| Formula | Theory | Tungsten-oxygen distance in the activated complex (bond being broken) [Å] | Imaginary frequency of the transition state (magnitude, rigid slab) [cm^-1] | q_ads(TS), net Bader charge [e] | ΔZPE‡ (forward) [eV] |
|---|---|---|---|---|---|
| the reaction W(OH)* → W* + OH* on Si-terminated tetragonal WSi2(112) | rev-vdW-DF2 | 2.27 | 192 | -0.34 | -0.01 |